{"compound": "CaNbO4", "space_group": "P21/c", "method": "HSE06", "formation energy [eV/atom]": -2.69}
{"compound": "Y6CdSi2", "space_group": "Immm", "method": "r2SCAN", "formation energy [eV/atom]": -0.55}